Calculated properties

r²SCAN-L run on RuNiAl12 [Amm2] finished: density of states within about 0.4 eV of the Fermi level = 0.396 states/eV per atom
mBEEF run on In₅Ag₈Ni [Amm2] finished: density of states within about 0.4 eV of the Fermi level = 0.330 states/eV per atom
PBEsol run on Hf3Zr2TaN6 [P3m1], neutral Hf vacancy (site 3 of 3), 48-atom cell, from the pure elements finished: formation energy = 2.9 eV
GAM run on Sr5TaSb3O15 [P3m1] (remark: doubtful: it includes the strain energy of another functional's geometry) finished: formation energy = -2.0 eV per atom
PBEsol run on Si5C3 [P3m1], (11-20) surface, 7.9 Å film finished: work function = 4.8 eV
HSE12s run on Al₃Zr₂ [P4/m], (110) facet, slab thickness = 4.7 Å (remark: doubtful: it includes the strain energy of another functional's geometry) finished: surface energy = 2.2 J/m²
r²SCAN+D3(BJ) run on TiHf₂Se₄Te₂ [Cm], 2D sheet, 2 ML finished: mean distance to the nearest neighbour = 2.655 Å, height between the outermost atoms = 9.857 Å, mean spacing of the layers = 6.453 Å
PBEsol run on GaAgAu₂Sc₄ [R3̄m], (112̄0) facet, slab thickness = 11.9 Å finished: theoretical band gap = 0.0 eV
r2SCAN run on AlCu₄CoRu₂ [R3m], manganese-on-ruthenium substitution (next to 3 Al, 1 Co, 7 Cu and 3 Ru), 1 in every 8 substituted finished: density of states within about 0.4 eV of the Fermi level = 0.498 states/eV per atom, spin polarisation near the Fermi level = -8.17 %, net spin moment of the cell = 16.21 μB, largest spin moment on one atom = 3.679 μB
r²SCAN+rVV10 run on Cu₂AgNi [I4/mmm], (100) facet, slab thickness = 3.7 Å finished: density of states within about 0.2 eV of the Fermi level = 0.527 states/eV per atom
HISS run on Ga2Al2NP3 [R3m], (11-20) surface, 7.3 Å film finished: theoretical smallest direct gap = 2.851 eV
r2SCAN run on Ga₄AuPd₃Sr₂ [P4̄m2], indium-on-gallium substitution (site 1 of 3), 1 in every 16 substituted finished: substitution energy = 0.1 eV
HSE06 run on cubic calcium hexafluorozirconate, (001) facet, slab thickness = 12.8 Å finished: electron affinity = 2.1 eV
HSE06 run on Al₉Ni₄Co₂ [R3] (remark: doubtful: it includes the strain energy of another functional's geometry) finished: energy of mixing from Co2Al3 and Ni2Al3 in the P-3m1 structure = -8.972 meV/atom
r2SCAN run on PbIn₃Ru₂ [Fmmm] (remark: doubtful: the cell and its end members may not have kept one structure) finished: energy of mixing from RuIn2 and RuPb2 in the P4/mmm structure = 16.07 meV/atom
PBEsol run on AuCuGa2O4 [P-6m2], (11-20) surface, 6.0 Å film finished: surface energy = 1.0 J/m²
HSE06 run on Ti2Nb2C3N [R-3m], (11-20) surface, 7.7 Å film finished: density of states within about 0.2 eV of the Fermi level = 0.246 states/eV per atom
LDA run on In₃Mg₂ [R3̄m], (0001) facet, slab thickness = 12.2 Å finished: theoretical band gap = 0.0 eV
r2SCAN run on Cu₆BaAs₂ [P4/mmm], germanium-on-arsenic substitution, 12.5% Ge doping finished: lattice constant a = 4.159 Å, lattice constant c = 8.809 Å, mean distance from the doped site to its 5 nearest neighbours = 2.439 Å, change in volume per atom = 0.063 %
PBEsol run on MoTa₅ [P3̄m1], (101̄0) facet, slab thickness = 12.0 Å finished: surface energy = 3.1 J/m²
SOGGA run on CuMnGaS3 [P1], neutral Cu-on-S antisite (next to 2 Cu, 1 Ga and 1 Mn), 36-atom cell, from the pure elements (remark: doubtful: it includes the strain energy of another functional's geometry) finished: formation energy = 3.6 eV
r2SCAN run on SrIn5 [P6/mmm], (10-10) surface, 9.0 Å film finished: mean distance to the nearest neighbour = 3.109 Å, distance between the film's outermost nuclei = 7.328 Å, shortest distance between two atoms = 2.948 Å
r2SCAN run on B-type lutetium oxide, (100) facet, slab thickness = 4.5 Å finished: ionization energy = 5.3 eV
HSE06 run on Cu₃Ag₂Pd₄ [C2/m], neutral vacant silver site, pure-element reservoirs, 36-atom supercell (remark: doubtful: it includes the strain energy of another functional's geometry) finished: formation energy = 1.4 eV